Calculated properties

[WC] Hg in Im-3m: mean density of states in a window of roughly ±0.2 eV centred on EF = 0.194 states/eV per atom, mean Fermi velocity ⟨vF⟩ = 9.287 10⁵ m/s
[PBEsol] tungsten digermanide(110) surface in I4/mmm, No. 139, 4.7-Å-thick slab: vacuum work function = 4.6 eV